Calculated properties

crystal; case; theory; remark; intrinsic coercive field from the path's steepest slope (forward) [MV/cm]; intrinsic coercive field from the path's steepest slope (backward) [MV/cm]
cation-codoped polar orthorhombic HfO2 containing Ca (3.12% of cation sites) and W (3.12% of cation sites); stress-free, one quasi-random Hf30CaWO64 cell, uniform polarization reversal with the polar and spacer layers swapping roles; GGA-PBEsol; "the same calculation in r2SCAN+rVV10 missed its lab check; another path to the same state is lower; real films switch at far lower fields"; 12.7; 12.8
vacancy-compensated In-doped Pca2₁ HfO2, In on 6.25% of cation sites and vacancies on 1.56% of O sites; (001) film at -2% biaxial strain, one quasi-random Hf30In2O63 cell, uniform polarization reversal with the polar and spacer layers swapping roles; GGA-PBEsol; "the same calculation in r2SCAN+rVV10 missed its lab check; real films switch at far lower fields"; 15.7; 13.8
vacancy-compensated Lu-doped Pca2₁ ZrO2, Lu on 6.25% of cation sites and vacancies on 1.56% of O sites; (111) film at +2% biaxial strain, one quasi-random Zr30Lu2O63 cell, uniform polarization reversal with the polar and spacer layers swapping roles; r2SCAN+rVV10; "this method missed its lab check; real films switch at far lower fields"; 5.1; 4.0
polar orthorhombic (Pca21) ZrO2; (011) film at -2% biaxial strain, uniform polarization reversal through the tetragonal structure; LDA; "the same calculation in r2SCAN+rVV10 missed its lab check; real films switch at far lower fields"; 9.7; 9.6
vacancy-compensated Ga-doped Pca2₁ Hf0.5Zr0.5O2, Ga on 12.5% of cation sites and vacancies on 3.12% of O sites; (111) film at +2% biaxial strain, one quasi-random Hf14Zr14Ga4O62 cell, uniform polarization reversal with oxygen crossing the cation planes, through Pbcm; GGA-PBEsol; "the same calculation in r2SCAN+rVV10 missed its lab check; the polar phase is strongly distorted; includes an atom's hop to another site; real films switch at far lower fields"; 13.1; 10.9
polar orthorhombic ZrO2 (space group Pca2_1) with 6.25% of the cations replaced by Y and 3.12% of the anions replaced by H; stress-free, one quasi-random Zr30Y2O62H2 cell, uniform polarization reversal with oxygen crossing the cation planes, through Pbcm; GGA-PBEsol; "the same calculation in r2SCAN+rVV10 missed its lab check; real films switch at far lower fields"; 13.9; 13.9
polar orthorhombic (Pca21) Hf0.5Zr0.5O2; (011) film at +2% biaxial strain, one quasi-random Hf16Zr16O64 cell, uniform polarization reversal with oxygen crossing the cation planes, through Pbcm; LDA; "the same calculation in r2SCAN+rVV10 missed its lab check; real films switch at far lower fields"; 15.6; 15.9
vacancy-compensated Sc-doped Pca2₁ Hf0.75Zr0.25O2, Sc on 6.25% of cation sites and vacancies on 1.56% of O sites; stress-free, one quasi-random Hf23Zr7Sc2O63 cell, uniform polarization reversal with oxygen crossing the cation planes, through Pbcm; GGA-PBEsol; "the same calculation in r2SCAN+rVV10 missed its lab check; real films switch at far lower fields"; 17.9; 17.7
wurtzite AlN with Ga on 16.7% of the cation sites and Y on 16.7% of the cation sites; stress-free, one quasi-random Al32Ga8Y8N48 cell, uniform polarization reversal through the layered hexagonal structure; r2SCAN+rVV10; "this method missed its lab check; real films switch at far lower fields"; 29.4; 29.5
wurtzite AlN co-doped with Zn (16.7% of cation sites) and Hf (16.7% of cation sites); (0001) film at -3% biaxial strain, one quasi-random Al32Zn8Hf8N48 cell, uniform polarization reversal through the layered hexagonal structure; r2SCAN+rVV10; "this method missed its lab check; real films switch at far lower fields"; 44.7; 45.0
polar orthorhombic (Pca21) Hf0.5Zr0.5O2 with Ho on 6.25% of the cation sites and compensating vacancies on 1.56% of the O sites; stress-free, one quasi-random Hf15Zr15Ho2O63 cell, uniform polarization reversal through the tetragonal structure; r2SCAN+rVV10; "this method missed its lab check; real films switch at far lower fields"; 10.7; 8.4
Ti-doped polar orthorhombic Hf0.5Zr0.5O2 (Pca2₁) with Ti on 12.5% of cation sites; (001) film at -2% biaxial strain, one quasi-random Hf14Zr14Ti4O64 cell, uniform polarization reversal with the polar and spacer layers swapping roles; r²SCAN; "the same calculation in r2SCAN+rVV10 missed its lab check; real films switch at far lower fields"; 14.7; 13.8